Relaxed structures from a DFT study of one Ca atom on free-standing monolayer 1H-WS2 with two neighbouring S vacancies in the upper face

They can include metastable forms and reference structures, such as a clean host or a free molecule. Learned potentials proposed many of the starting structures, and made any amorphous part.

A slab (CaS52W27), relaxed in r2SCAN+rVV10:
80
Lattice="14.2655 8.2362 0 -14.2655 8.2362 0 0 0 17" pbc="T T F"
S 0.79 15.115 6.41
S -0.792 1.363 6.451
S 2.403 1.479 6.507
S 11.878 6.876 6.527
S -2.389 4.109 6.618
S 0.799 4.141 6.598
S -10.266 6.882 6.555
S 10.312 9.636 6.623
S -0.828 12.336 6.577
S 2.366 12.362 6.589
S -5.55 4.13 6.672
S 3.973 4.149 6.682
S 7.124 4.145 6.699
S -7.128 6.89 6.669
S -3.968 6.876 6.682
S -0.799 6.887 6.662
S 2.379 6.885 6.682
S 5.547 6.888 6.707
S 8.718 6.89 6.681
S -5.557 9.629 6.696
S -2.391 9.621 6.679
S 0.786 9.622 6.67
S 3.954 9.626 6.685
S 7.137 9.624 6.688
S -8.717 9.652 6.668
S -3.987 12.367 6.664
S 5.553 12.363 6.652
W 0.756 2.217 8.042
W -11.953 7.868 7.959
W 0.703 13.357 8.047
W -0.768 15.996 7.984
W -2.295 2.226 8.113
W 3.923 13.311 8.146
W 3.924 2.296 8.212
W -3.954 5.025 8.223
W -0.798 5.013 8.179
W 2.362 5.032 8.219
W -7.143 5.055 8.227
W 8.725 5.063 8.246
W -8.744 7.811 8.199
W -5.553 7.791 8.25
W -2.379 7.789 8.24
W 0.784 7.791 8.236
W 10.369 7.807 8.191
W -3.962 10.55 8.246
W 8.743 10.538 8.232
W -0.797 10.56 8.219
W 2.354 10.568 8.217
W 5.542 10.551 8.239
W -2.355 13.32 8.165
W 5.54 5.053 8.265
W 3.951 7.803 8.26
W 7.146 7.805 8.258
W -7.145 10.547 8.256
S 2.189 1.279 9.71
S -2.324 4.026 9.727
S 0.741 3.994 9.696
S -10.459 6.927 9.661
S 10.426 9.616 9.745
S -0.769 12.481 9.733
S 2.28 12.501 9.705
S -2.177 15.206 9.714
S -5.543 4.131 9.791
S 3.924 4.11 9.799
S 7.138 4.144 9.819
S -0.795 6.833 9.778
S -7.173 6.885 9.788
S -3.956 6.853 9.8
S 2.353 6.857 9.803
S 5.547 6.893 9.822
S 8.783 6.908 9.79
S -8.766 9.616 9.788
S -5.549 9.628 9.812
S -2.367 9.637 9.798
S 0.782 9.644 9.786
S 7.15 9.644 9.807
S 3.937 9.662 9.801
S -3.919 12.413 9.78
S 5.494 12.411 9.761
Ca 1.096 15.219 10.59

A slab (CaS52W27), relaxed in r2SCAN+rVV10:
80
Lattice="14.2655 8.2362 0 -14.2655 8.2362 0 0 0 17" pbc="T T F"
Ca 13.425 7.751 5.928
S -0.78 1.402 7.723
S 2.463 1.426 7.74
S 0.827 15.093 7.718
S 0.821 4.134 7.837
S 11.84 6.835 7.813
S -10.278 6.883 7.838
S -5.555 4.119 7.929
S -2.392 4.1 7.873
S 3.989 4.138 7.918
S 7.134 4.12 7.948
S -7.122 6.865 7.929
S -3.964 6.856 7.94
S -0.794 6.861 7.917
S 2.384 6.874 7.929
S 8.692 6.86 7.926
S -8.689 9.622 7.918
S -2.382 9.598 7.938
S 0.789 9.602 7.927
S 3.956 9.613 7.939
S 7.122 9.612 7.939
S 10.284 9.621 7.864
S -3.98 12.333 7.924
S -0.794 12.33 7.861
S 2.355 12.351 7.871
S 5.544 12.356 7.917
S 5.544 6.872 7.953
S -5.544 9.601 7.953
W 0.839 2.194 9.267
W -11.953 7.873 9.264
W -0.799 16.005 9.272
W -2.332 2.192 9.36
W 3.948 2.281 9.442
W -0.787 4.981 9.428
W 10.327 7.791 9.435
W -2.357 13.282 9.433
W 3.918 13.301 9.427
W 0.728 13.353 9.356
W -7.143 5.037 9.489
W -3.953 5.005 9.478
W 2.375 5.017 9.458
W 5.548 5.035 9.508
W 8.728 5.04 9.499
W -8.734 7.786 9.458
W -5.548 7.767 9.509
W -2.372 7.764 9.497
W 0.79 7.769 9.489
W 3.953 7.786 9.51
W 7.136 7.787 9.506
W -7.132 10.524 9.508
W -3.956 10.523 9.506
W -0.79 10.538 9.478
W 2.358 10.546 9.477
W 5.538 10.538 9.497
W 8.732 10.52 9.48
S 0.766 3.957 10.932
S -10.46 6.924 10.928
S 2.235 1.293 10.969
S -2.321 3.989 10.974
S -5.541 4.108 11.047
S 3.933 4.089 11.038
S -0.785 6.8 11.029
S 8.767 6.885 11.043
S -8.76 9.599 11.038
S 0.787 9.621 11.046
S 10.408 9.588 11.003
S -3.92 12.386 11.042
S 5.494 12.395 11.028
S -0.76 12.455 11.001
S 2.291 12.468 10.972
S -2.213 15.193 10.959
S 7.14 4.123 11.069
S -3.948 6.829 11.06
S 2.36 6.833 11.053
S -7.17 6.864 11.053
S 5.545 6.871 11.072
S -5.544 9.604 11.072
S -2.358 9.612 11.059
S 3.94 9.641 11.06
S 7.145 9.625 11.06

A slab (CaS52W27), relaxed in r2SCAN+rVV10:
80
Lattice="14.2655 8.2362 0 -14.2655 8.2362 0 0 0 17" pbc="T T F"
Ca 11.881 8.7 5.993
S -0.703 1.419 7.622
S 0.779 15.124 7.636
S -11.787 9.646 7.686
S -2.389 15.022 7.724
S -5.57 4.134 7.846
S -2.383 4.116 7.773
S 0.839 4.134 7.77
S 8.682 6.843 7.838
S -10.288 6.88 7.768
S -0.787 6.868 7.846
S 10.221 9.638 7.78
S -0.776 12.334 7.808
S 2.341 12.367 7.81
S 5.535 12.357 7.846
S 3.989 4.131 7.857
S -7.13 6.87 7.859
S -3.963 6.864 7.864
S 2.385 6.875 7.865
S 5.535 6.867 7.885
S -8.691 9.621 7.857
S -5.545 9.6 7.887
S -2.375 9.603 7.875
S 0.787 9.608 7.867
S 3.942 9.617 7.875
S 7.095 9.611 7.862
S -7.136 12.346 7.881
S -3.976 12.323 7.857
W -2.336 2.185 9.239
W 0.855 2.185 9.199
W -11.96 7.842 9.202
W 13.452 7.8 9.18
W -0.781 4.98 9.345
W 10.323 7.772 9.335
W 0.74 13.391 9.298
W -7.149 5.04 9.415
W -3.954 5.003 9.389
W 2.381 5.019 9.396
W 5.548 5.032 9.443
W -8.74 7.784 9.394
W -5.548 7.764 9.439
W -2.37 7.763 9.426
W 0.792 7.771 9.425
W 3.951 7.789 9.444
W 7.134 7.785 9.428
W -10.313 10.511 9.386
W -7.132 10.519 9.445
W -3.955 10.519 9.441
W -0.786 10.541 9.421
W 5.528 10.539 9.427
W 8.703 10.531 9.398
W 2.352 10.555 9.417
W -5.538 13.269 9.424
W -2.354 13.277 9.368
W 3.917 13.303 9.361
S -2.321 3.966 10.87
S 0.766 3.954 10.861
S -10.459 6.917 10.869
S 12.049 6.963 10.873
S -12.029 9.515 10.906
S 10.406 9.582 10.891
S -0.755 12.463 10.936
S 2.293 12.478 10.912
S -5.541 4.11 10.966
S 3.935 4.089 10.978
S -3.946 6.817 10.982
S -0.785 6.791 10.956
S 2.361 6.835 10.99
S -7.171 6.861 10.983
S 5.549 6.872 11.001
S 8.774 6.886 10.957
S -8.756 9.593 10.979
S -5.542 9.597 11.007
S -2.359 9.607 10.995
S 0.787 9.621 10.987
S 3.936 9.644 10.995
S 7.14 9.624 10.985
S -7.122 12.358 11.002
S -3.921 12.385 10.975
S 5.495 12.395 10.96

A slab (CaS52W27), relaxed in r2SCAN+rVV10:
80
Lattice="14.2655 8.2362 0 -14.2655 8.2362 0 0 0 17" pbc="T T F"
Ca -13.422 8.721 5.974
S -0.862 1.381 7.66
S -11.746 9.689 7.685
S 0.766 15.034 7.662
S -2.387 15.092 7.744
S -2.41 4.106 7.818
S 0.806 4.137 7.767
S -10.279 6.863 7.768
S 10.268 9.617 7.82
S -0.801 12.317 7.821
S 2.353 12.33 7.819
S -5.56 4.115 7.882
S 4.001 4.152 7.863
S -7.12 6.862 7.877
S -3.968 6.861 7.892
S -0.801 6.867 7.866
S 2.384 6.872 7.877
S 5.554 6.873 7.906
S 8.709 6.861 7.881
S -8.668 9.623 7.863
S -5.535 9.607 7.907
S -2.381 9.601 7.896
S 0.785 9.598 7.883
S 3.959 9.603 7.892
S 7.125 9.607 7.896
S -3.967 12.345 7.881
S 5.548 12.343 7.866
S -7.12 12.359 7.901
W 0.824 2.178 9.18
W 13.459 7.77 9.219
W -11.966 7.858 9.181
W -2.351 2.203 9.308
W 0.735 13.332 9.309
W 3.969 2.29 9.386
W -7.147 5.035 9.439
W -3.961 5.01 9.43
W -0.799 4.982 9.367
W 2.372 5.009 9.396
W -8.741 7.783 9.396
W 0.788 7.763 9.439
W 10.348 7.787 9.387
W -0.79 10.533 9.44
W 2.36 10.534 9.431
W 8.728 10.519 9.439
W -2.346 13.302 9.387
W 3.916 13.287 9.367
W 5.554 5.036 9.459
W -5.55 7.771 9.461
W -2.376 7.765 9.451
W 3.956 7.778 9.461
W 7.145 7.784 9.462
W -7.125 10.526 9.459
W -3.95 10.529 9.463
W 5.538 10.53 9.451
W -5.531 13.277 9.454
S 2.226 1.284 10.882
S 0.755 3.934 10.853
S -2.327 3.997 10.924
S -10.479 6.921 10.854
S 12.067 6.966 10.919
S 2.3 12.455 10.925
S -5.547 4.112 11.002
S 3.93 4.088 10.984
S -3.954 6.832 11.014
S -0.787 6.792 10.977
S 2.358 6.818 10.997
S -7.18 6.866 10.998
S 5.55 6.867 11.025
S 8.779 6.886 10.996
S -8.759 9.594 10.984
S -5.542 9.606 11.026
S -2.36 9.609 11.018
S 0.789 9.61 11.002
S 3.941 9.629 11.014
S 7.143 9.621 11.018
S 10.408 9.588 10.957
S -7.122 12.359 11.023
S -3.911 12.394 10.996
S 5.49 12.392 10.977
S -0.756 12.453 10.958

A slab (CaS52W27), relaxed in r2SCAN+rVV10:
80
Lattice="14.2655 8.2362 0 -14.2655 8.2362 0 0 0 17" pbc="T T F"
S -0.704 1.238 6.008
S -2.362 4.053 6.039
S 0.817 4.069 6.046
S 8.727 6.856 6.046
S 10.348 9.615 6.023
S -2.297 15.031 6.023
S -5.556 4.122 6.079
S 3.957 4.088 6.085
S -3.961 6.847 6.073
S -7.158 6.867 6.102
S -0.79 6.858 6.053
S 2.381 6.855 6.067
S 5.544 6.864 6.065
S -11.937 9.537 6.104
S -8.733 9.602 6.108
S -5.546 9.604 6.095
S -2.369 9.625 6.086
S 0.792 9.627 6.084
S 3.951 9.638 6.088
S 7.132 9.629 6.071
S -7.131 12.347 6.078
S -3.945 12.351 6.094
S -0.77 12.434 6.127
S 5.494 12.398 6.133
S -10.429 6.91 6.211
S 2.299 12.46 6.181
W -2.259 2.204 7.568
W 0.743 2.263 7.609
W -3.938 4.998 7.622
W -0.779 4.999 7.594
W 2.369 5.018 7.631
W 5.546 5.033 7.633
W 8.725 5.038 7.633
W -2.371 7.768 7.627
W 0.79 7.768 7.626
W 3.961 7.78 7.633
W 7.144 7.783 7.616
W 10.341 7.782 7.579
W 8.752 10.518 7.617
W -0.752 15.912 7.571
W 3.941 2.283 7.67
W -7.133 5.037 7.666
W -8.709 7.803 7.69
W -5.539 7.765 7.651
W -7.133 10.528 7.657
W -3.959 10.525 7.655
W -0.789 10.534 7.661
W 2.359 10.517 7.665
W 5.547 10.534 7.657
W -2.381 13.279 7.678
W 3.923 13.303 7.726
W 0.689 13.369 7.746
W -12.007 7.868 7.791
S -2.308 4.017 9.149
S 10.414 9.596 9.141
S -5.514 4.096 9.194
S 0.746 4.076 9.182
S 3.958 4.132 9.205
S 7.136 4.136 9.201
S -3.935 6.828 9.192
S -0.791 6.825 9.172
S 2.371 6.849 9.191
S -7.107 6.863 9.231
S 5.56 6.87 9.186
S 8.751 6.89 9.165
S 11.921 6.97 9.176
S -8.716 9.643 9.231
S -5.541 9.602 9.214
S -2.374 9.591 9.206
S 0.781 9.576 9.208
S 3.967 9.595 9.21
S 7.168 9.604 9.187
S -3.98 12.363 9.224
S 5.555 12.353 9.239
S 2.292 1.46 9.279
S -10.287 6.956 9.275
S -0.819 12.347 9.268
S 2.323 12.31 9.253
S 0.648 15.223 9.332
Ca 2.313 14.226 10.992

A slab (CaS52W27), relaxed in r2SCAN+rVV10:
80
Lattice="14.2655 8.2362 0 -14.2655 8.2362 0 0 0 17" pbc="T T F"
S -0.716 1.229 5.967
S -2.36 4.041 6.009
S -5.544 4.115 6.043
S 0.819 4.062 5.998
S 3.96 4.094 6.034
S -3.955 6.841 6.041
S -0.786 6.853 6.022
S 2.376 6.862 6.028
S 5.538 6.871 6.029
S 8.718 6.854 6.019
S -11.904 9.52 6.042
S 0.792 9.638 6.05
S 7.133 9.628 6.037
S 10.344 9.605 6.001
S -7.135 12.345 6.043
S -2.312 15.039 6.006
S -10.385 6.897 6.112
S -7.147 6.865 6.065
S -8.722 9.597 6.064
S -5.542 9.602 6.061
S -2.369 9.622 6.054
S 3.942 9.652 6.053
S -3.956 12.354 6.065
S -0.782 12.45 6.105
S 5.517 12.395 6.08
S 2.303 12.494 6.134
W -2.263 2.181 7.541
W 0.768 2.227 7.538
W 3.949 2.283 7.614
W -7.122 5.034 7.624
W -3.932 4.991 7.59
W -0.773 4.985 7.556
W 2.371 5.015 7.583
W 5.539 5.035 7.593
W 8.71 5.037 7.605
W -8.722 7.787 7.647
W -5.536 7.763 7.616
W -2.368 7.762 7.596
W 0.792 7.773 7.594
W 3.953 7.789 7.595
W 7.135 7.785 7.585
W 10.327 7.772 7.563
W -7.134 10.522 7.619
W -3.96 10.525 7.625
W -0.787 10.527 7.625
W 2.354 10.548 7.628
W 5.545 10.542 7.615
W 8.75 10.516 7.588
W -0.813 15.948 7.578
W -11.931 7.817 7.718
W -2.408 13.294 7.651
W 3.955 13.333 7.667
W 0.702 13.425 7.69
S -2.301 4.005 9.114
S 0.759 4.04 9.123
S -0.784 6.814 9.136
S 5.546 6.873 9.149
S 8.728 6.886 9.142
S 10.405 9.593 9.119
S 2.313 1.431 9.204
S -5.512 4.096 9.162
S 3.953 4.126 9.159
S 7.119 4.129 9.166
S -3.934 6.822 9.159
S 2.37 6.845 9.151
S -10.307 6.92 9.244
S -7.115 6.861 9.19
S 11.897 6.967 9.184
S -8.726 9.629 9.186
S -5.545 9.598 9.18
S -2.375 9.584 9.173
S 0.79 9.592 9.174
S 3.959 9.613 9.167
S 7.157 9.61 9.153
S -0.839 12.35 9.208
S -3.999 12.36 9.196
S 2.367 12.378 9.207
S 5.562 12.362 9.193
S 0.715 15.281 9.267
Ca 0.752 13.374 11.033

A slab (CaS52W27), relaxed in r2SCAN+rVV10:
80
Lattice="14.2655 8.2362 0 -14.2655 8.2362 0 0 0 17" pbc="T T F"
Ca 0.501 15.408 6.426
S -0.787 1.295 7.226
S -5.553 4.118 7.342
S -2.388 4.071 7.294
S 0.803 4.051 7.279
S 3.955 4.084 7.308
S -7.137 6.854 7.35
S -3.955 6.854 7.332
S -0.79 6.854 7.31
S 2.372 6.856 7.312
S 5.537 6.862 7.321
S 8.723 6.856 7.319
S -11.916 9.471 7.295
S -8.716 9.587 7.33
S -5.53 9.609 7.342
S -2.355 9.641 7.344
S 0.795 9.642 7.343
S 3.947 9.636 7.348
S 7.125 9.617 7.338
S 10.299 9.611 7.305
S -7.122 12.346 7.326
S -10.354 6.825 7.371
S -3.917 12.381 7.369
S 5.531 12.364 7.377
S -0.724 12.497 7.404
S 2.347 12.467 7.405
S -2.252 15.117 7.393
W -2.328 2.201 8.833
W 0.756 2.166 8.8
W -0.79 4.977 8.84
W -7.126 5.03 8.919
W -3.945 5.007 8.886
W 2.365 4.998 8.855
W 5.537 5.018 8.872
W 8.723 5.038 8.897
W -8.727 7.772 8.911
W -5.536 7.772 8.9
W -2.363 7.776 8.883
W 0.792 7.771 8.877
W 3.948 7.774 8.885
W 7.13 7.773 8.883
W 10.311 7.783 8.88
W -10.327 10.49 8.873
W -7.133 10.517 8.892
W -3.948 10.536 8.909
W 5.545 10.522 8.916
W 8.728 10.521 8.895
W -0.773 10.566 8.914
W 2.366 10.555 8.919
W -11.911 7.702 8.978
W 13.398 7.921 9.03
W -2.355 13.312 8.966
W 3.961 13.286 8.965
W 0.816 13.406 9.02
S 2.294 1.363 10.446
S -2.322 4.02 10.411
S 0.754 3.997 10.376
S 3.942 4.091 10.425
S 7.121 4.117 10.446
S -3.935 6.845 10.45
S -0.784 6.814 10.421
S 2.361 6.827 10.434
S 5.536 6.849 10.437
S 8.716 6.875 10.446
S -8.739 9.617 10.449
S 10.372 9.601 10.43
S -5.521 4.108 10.465
S -10.294 6.888 10.523
S -7.122 6.869 10.471
S 11.85 6.948 10.533
S -5.543 9.607 10.46
S -2.356 9.609 10.457
S 0.788 9.601 10.457
S 3.949 9.598 10.465
S 7.146 9.593 10.46
S 5.567 12.341 10.497
S -3.969 12.365 10.484
S -0.775 12.384 10.526
S 2.355 12.372 10.527
S 0.724 15.235 10.575

A slab (CaS52W27), relaxed in r2SCAN+rVV10:
80
Lattice="14.2655 8.2362 0 -14.2655 8.2362 0 0 0 17" pbc="T T F"
S -0.785 1.365 6.003
S 0.776 15.115 5.991
S -2.396 4.112 6.135
S -10.29 6.861 6.111
S 11.909 6.884 6.08
S -11.821 9.634 6.07
S 10.3 9.619 6.13
S -0.783 12.357 6.141
S 2.346 12.352 6.137
S -5.555 4.12 6.182
S 0.795 4.09 6.171
S 3.976 4.117 6.241
S 7.142 4.122 6.223
S 2.374 6.848 6.218
S -7.134 6.873 6.194
S -3.971 6.875 6.2
S -0.804 6.871 6.188
S 5.552 6.867 6.222
S 8.725 6.867 6.191
S -8.718 9.627 6.223
S -5.554 9.622 6.226
S -2.382 9.621 6.206
S 0.783 9.604 6.2
S 3.954 9.599 6.205
S 7.136 9.606 6.195
S 5.549 12.34 6.17
S -3.956 12.364 6.195
W 0.802 2.109 7.594
W -2.335 2.218 7.627
W -11.969 7.801 7.56
W 13.492 7.797 7.574
W 0.753 13.373 7.64
W -7.144 5.033 7.744
W -3.966 5.019 7.737
W -0.837 5.009 7.707
W -8.743 7.776 7.739
W 10.36 7.799 7.705
W 2.359 10.543 7.745
W 8.738 10.523 7.738
W -2.336 13.319 7.71
W 3.928 13.27 7.689
W 2.364 5.015 7.764
W 5.578 5.049 7.788
W 8.743 5.05 7.769
W -5.555 7.779 7.773
W -2.381 7.785 7.764
W 0.78 7.772 7.768
W 3.955 7.778 7.783
W 7.154 7.79 7.769
W -10.332 10.496 7.774
W -7.136 10.531 7.794
W -3.953 10.543 7.774
W 5.547 10.526 7.754
W -0.788 10.552 7.752
S 0.69 3.955 9.213
S -10.437 6.868 9.206
S 12.064 6.971 9.248
S 2.307 12.451 9.248
S -2.366 4.013 9.252
S -5.548 4.112 9.303
S 3.989 4.131 9.327
S -3.96 6.843 9.321
S -0.808 6.828 9.308
S 2.353 6.849 9.338
S -7.165 6.854 9.315
S 5.567 6.892 9.341
S 8.786 6.897 9.306
S -12.083 9.383 9.296
S -8.745 9.578 9.339
S -5.537 9.612 9.341
S -2.363 9.63 9.327
S 0.785 9.629 9.317
S 3.948 9.638 9.322
S 7.156 9.627 9.319
S 10.411 9.6 9.268
S -7.096 12.37 9.348
S -3.904 12.404 9.31
S 5.509 12.375 9.288
S -0.748 12.466 9.275
Ca 2.36 3.043 11.009

A slab (CaS52W27), relaxed in r2SCAN+rVV10:
80
Lattice="14.2655 8.2362 0 -14.2655 8.2362 0 0 0 17" pbc="T T F"
S -0.8 1.388 6.347
S 0.801 15.087 6.347
S 2.361 1.364 6.398
S 11.898 6.87 6.447
S -2.365 4.131 6.528
S 0.815 4.12 6.503
S 3.98 4.167 6.496
S -10.29 6.883 6.503
S -8.668 9.601 6.497
S 10.318 9.645 6.512
S -0.755 12.35 6.511
S 2.394 12.359 6.527
S -5.529 4.137 6.588
S 7.158 4.133 6.557
S -7.109 6.869 6.577
S -3.938 6.872 6.595
S -0.769 6.862 6.589
S 2.393 6.882 6.577
S 5.569 6.886 6.579
S 8.735 6.883 6.553
S -5.518 9.617 6.579
S -2.348 9.611 6.587
S 0.817 9.617 6.588
S 3.982 9.627 6.595
S 7.149 9.635 6.586
S -3.938 12.36 6.553
S 5.557 12.377 6.589
W 0.751 2.167 7.95
W -12.014 7.804 7.95
W 13.595 7.85 7.887
W -2.291 2.274 8.018
W 3.951 2.282 7.961
W 0.823 13.352 8.018
W -3.928 5.029 8.144
W -0.758 4.989 8.114
W 2.396 5.01 8.091
W 5.565 5.033 8.113
W -7.121 5.052 8.147
W 8.752 5.054 8.115
W -8.73 7.808 8.091
W -5.533 7.79 8.149
W 0.814 7.781 8.147
W 3.979 7.787 8.148
W 7.165 7.795 8.137
W 10.366 7.812 8.066
W -7.126 10.54 8.113
W -3.934 10.545 8.138
W 8.758 10.538 8.133
W -0.761 10.553 8.133
W 2.39 10.558 8.144
W -2.318 13.308 8.066
W 3.941 13.323 8.113
W -2.349 7.781 8.156
W 5.564 10.549 8.156
S 12.065 6.967 9.545
S 0.829 3.934 9.613
S 3.941 4.044 9.631
S -10.445 6.988 9.612
S -8.795 9.628 9.632
S 10.433 9.612 9.632
S -0.725 12.467 9.632
S -2.301 4.035 9.657
S -5.521 4.124 9.704
S 7.159 4.134 9.674
S -0.76 6.822 9.697
S 2.392 6.829 9.689
S -7.156 6.894 9.689
S -3.939 6.863 9.712
S 5.574 6.858 9.694
S 8.796 6.894 9.665
S -5.54 9.636 9.695
S -2.346 9.637 9.704
S 0.81 9.631 9.703
S 3.973 9.631 9.712
S 7.172 9.624 9.704
S -3.898 12.408 9.665
S 5.527 12.404 9.697
S 2.344 12.463 9.656
S 0.695 0.402 9.753
Ca 2.782 1.615 10.653

A slab (CaS52W27), relaxed in r2SCAN+rVV10:
80
Lattice="14.2655 8.2362 0 -14.2655 8.2362 0 0 0 17" pbc="T T F"
Ca 0.824 2.331 5.939
S -0.844 1.365 7.716
S -11.802 9.581 7.731
S 0.802 15.088 7.659
S 4.011 4.145 7.848
S -2.391 4.154 7.843
S 0.811 4.186 7.808
S -10.25 6.854 7.817
S 11.875 6.855 7.814
S -5.543 4.136 7.926
S -7.112 6.879 7.926
S -3.953 6.89 7.936
S -0.782 6.888 7.92
S 2.404 6.886 7.92
S 5.574 6.886 7.937
S 8.734 6.876 7.925
S -8.664 9.627 7.864
S -5.521 9.626 7.942
S -2.359 9.624 7.94
S 0.811 9.618 7.93
S 3.981 9.623 7.939
S 7.142 9.623 7.939
S 10.282 9.626 7.855
S -7.101 12.37 7.93
S -3.945 12.363 7.925
S -0.767 12.352 7.862
S 2.388 12.351 7.859
S 5.569 12.361 7.922
W 0.811 2.119 9.242
W -11.994 7.797 9.246
W -0.655 16.069 9.237
W -2.343 2.294 9.34
W 0.818 13.364 9.35
W 3.958 2.29 9.351
W -0.791 5 9.423
W 2.412 4.999 9.426
W -8.742 7.81 9.439
W 10.365 7.812 9.434
W -2.32 13.311 9.433
W 3.947 13.309 9.432
W -3.94 5.038 9.472
W 5.561 5.035 9.475
W -7.126 5.052 9.487
W 8.75 5.053 9.488
W -5.539 7.795 9.502
W -2.356 7.788 9.498
W 0.811 7.777 9.483
W 3.979 7.787 9.498
W 7.161 7.793 9.5
W -7.126 10.536 9.484
W -3.937 10.547 9.503
W 5.56 10.545 9.501
W 8.748 10.536 9.479
W -0.763 10.555 9.482
W 2.386 10.556 9.481
S 0.81 3.9 10.882
S -10.457 6.965 10.918
S -2.179 15.212 10.912
S -2.313 4.045 10.985
S 3.932 4.045 10.99
S -5.524 4.131 11.042
S 7.147 4.132 11.045
S -0.764 6.811 11.027
S 2.386 6.812 11.028
S -7.169 6.895 11.036
S 8.794 6.898 11.034
S -13.452 8.691 11.017
S -8.805 9.622 10.993
S 0.812 9.625 11.045
S 10.427 9.623 10.987
S -3.896 12.408 11.036
S 5.521 12.405 11.034
S -0.713 12.471 10.981
S 2.343 12.471 10.984
S -3.942 6.861 11.055
S 5.565 6.86 11.055
S -5.542 9.63 11.061
S -2.342 9.634 11.059
S 3.965 9.633 11.057
S 7.166 9.629 11.058

A slab (CaS52W27), relaxed in r2SCAN+rVV10:
80
Lattice="14.2655 8.2362 0 -14.2655 8.2362 0 0 0 17" pbc="T T F"
Ca -13.44 8.71 5.956
S -0.851 1.428 7.671
S 2.486 1.434 7.676
S 0.804 15.022 7.676
S -2.391 4.15 7.84
S 0.815 4.162 7.78
S 4.017 4.164 7.833
S -10.256 6.862 7.78
S 11.872 6.854 7.779
S -8.652 9.634 7.834
S 10.284 9.637 7.838
S -0.78 12.324 7.839
S 2.399 12.328 7.839
S -5.54 4.136 7.914
S 7.164 4.137 7.911
S -7.108 6.877 7.905
S -3.95 6.88 7.924
S -0.777 6.876 7.905
S 2.401 6.88 7.904
S 5.574 6.886 7.923
S 8.729 6.877 7.904
S -5.516 9.621 7.923
S -2.36 9.609 7.925
S 0.811 9.608 7.914
S 3.983 9.613 7.924
S 7.141 9.625 7.925
S -3.946 12.358 7.904
S 5.566 12.362 7.905
W 0.815 2.152 9.193
W -12 7.864 9.194
W 13.597 7.858 9.199
W -2.333 2.276 9.329
W 3.972 2.295 9.322
W 0.806 13.312 9.33
W -0.77 4.99 9.406
W 2.397 4.994 9.405
W -8.743 7.816 9.406
W 10.365 7.812 9.407
W -2.318 13.307 9.408
W 3.936 13.312 9.407
W -3.94 5.033 9.465
W 5.564 5.038 9.462
W -7.13 5.054 9.469
W 8.751 5.053 9.468
W -5.539 7.791 9.485
W -2.355 7.777 9.485
W 0.811 7.772 9.469
W 3.978 7.781 9.485
W 7.162 7.794 9.485
W -7.121 10.537 9.463
W -3.935 10.542 9.485
W -0.767 10.542 9.466
W 2.388 10.545 9.465
W 5.558 10.546 9.485
W 8.747 10.537 9.466
S 0.814 3.897 10.869
S -10.485 6.993 10.869
S 12.094 6.984 10.876
S 0.811 0.469 10.979
S -2.303 4.034 10.966
S 3.931 4.043 10.968
S -5.531 4.13 11.031
S 7.153 4.131 11.028
S -0.761 6.803 11.012
S 2.385 6.806 11.012
S -7.18 6.899 11.013
S -3.944 6.858 11.044
S 5.568 6.861 11.043
S 8.8 6.898 11.012
S -8.8 9.621 10.968
S -5.541 9.628 11.043
S -2.345 9.625 11.044
S 0.811 9.618 11.031
S 3.966 9.629 11.044
S 7.163 9.63 11.044
S 10.427 9.615 10.969
S -3.893 12.408 11.013
S 5.511 12.413 11.013
S -0.725 12.458 10.97
S 2.343 12.461 10.968

A slab (CaS52W27), relaxed in r2SCAN+rVV10:
80
Lattice="14.2655 8.2362 0 -14.2655 8.2362 0 0 0 17" pbc="T T F"
Ca 0.877 2.32 5.946
S -0.917 1.366 7.619
S 0.792 14.997 7.604
S -2.437 4.183 7.771
S 0.795 4.185 7.793
S -10.277 6.84 7.79
S -11.889 9.538 7.797
S 10.269 9.627 7.813
S -0.784 12.32 7.818
S 2.404 12.28 7.791
S -2.312 15.118 7.795
S -5.566 4.128 7.874
S 3.968 4.087 7.916
S 5.57 6.84 7.932
S -7.145 6.884 7.903
S -3.994 6.908 7.891
S -0.811 6.925 7.854
S 2.399 6.862 7.898
S 8.754 6.866 7.904
S -8.741 9.619 7.927
S -5.566 9.637 7.936
S -2.397 9.635 7.898
S 0.796 9.597 7.878
S 3.986 9.573 7.895
S 7.144 9.584 7.896
S 5.583 12.319 7.859
S -7.123 12.355 7.946
S -3.944 12.375 7.907
W -0.577 16.103 9.163
W -2.329 2.349 9.265
W 0.573 2.265 9.262
W -11.996 7.557 9.285
W 0.861 13.295 9.277
W 3.88 2.244 9.448
W -7.14 5.035 9.444
W -3.971 5.05 9.417
W -0.827 5.049 9.355
W 2.364 5.007 9.437
W -8.771 7.768 9.445
W -2.389 7.801 9.448
W 0.791 7.773 9.441
W 10.4 7.83 9.392
W -0.777 10.534 9.434
W 2.388 10.511 9.428
W 8.736 10.533 9.429
W 3.963 13.247 9.369
W -2.287 13.314 9.396
W 5.54 5.013 9.495
W -5.566 7.794 9.478
W 3.974 7.764 9.476
W 7.171 7.773 9.476
W -7.158 10.525 9.502
W 5.564 10.508 9.452
W -3.954 10.555 9.481
W -5.509 13.29 9.484
S -12.253 9.394 10.839
S -2.058 15.273 10.849
S 0.687 4.011 10.908
S -2.333 4.072 10.927
S -10.443 6.814 10.947
S 10.451 9.654 10.926
S 2.358 12.416 10.936
S -0.685 12.452 10.934
S -5.536 4.123 10.997
S 3.896 4.059 11.026
S -0.803 6.837 10.978
S 2.359 6.83 11.014
S -7.178 6.861 11.017
S -3.961 6.859 11.014
S 5.566 6.856 11.045
S 8.832 6.91 11.008
S -8.812 9.582 11.029
S -2.357 9.635 11.022
S 0.8 9.611 11.001
S 3.965 9.615 11.019
S 7.172 9.615 11.02
S -3.871 12.423 11.013
S 5.525 12.359 10.986
S 7.147 4.129 11.054
S -5.55 9.624 11.05
